{"compound": "NiRhF₆", "space_group": "R3̄, no. 148", "method": "r²SCAN", "distance between the nearest rhodium and fluorine atoms [angstrom]": 1.93, "distance between the nearest nickel and fluorine atoms [angstrom]": 1.96}
{"compound": "tetragonal bismuth ferrite", "method": "r2SCAN+U", "distance between the nearest iron and oxygen atoms [angstrom]": 1.83, "distance between the nearest bismuth and oxygen atoms [angstrom]": 2.30}
{"compound": "Sc₃Se₄", "space_group": "C2/m, no. 12", "method": "r²SCAN", "distance between the nearest scandium and selenium atoms [angstrom]": 2.67}
{"compound": "NaGeAsS4", "space_group": "Cmcm", "method": "r2SCAN+rVV10", "distance between the nearest germanium and sulfur atoms [angstrom]": 2.16, "distance between the nearest arsenic and sulfur atoms [angstrom]": 2.28, "distance between the nearest sodium and sulfur atoms [angstrom]": 2.84}
{"compound": "Ta₃SiC₂", "space_group": "P6₃/mmc, no. 194", "method": "r²SCAN", "distance between the nearest tantalum and carbon atoms [angstrom]": 2.19, "distance between the nearest tantalum and silicon atoms [angstrom]": 2.66}
{"compound": "Cs₂GeSe₃", "space_group": "C2/m, no. 12", "method": "r2SCAN+rVV10", "distance between the nearest germanium and selenium atoms [angstrom]": 2.30, "distance between the nearest cesium and selenium atoms [angstrom]": 3.51}
{"compound": "Ag₂PdBr₅", "space_group": "Cmcm, no. 63", "method": "r2SCAN+rVV10", "distance between the nearest palladium and bromine atoms [angstrom]": 2.45, "distance between the nearest silver and bromine atoms [angstrom]": 2.71}
{"compound": "K2NiF4-type strontium orthotitanate", "method": "r²SCAN", "distance between the nearest titanium and oxygen atoms [angstrom]": 1.94, "distance between the nearest strontium and oxygen atoms [angstrom]": 2.48}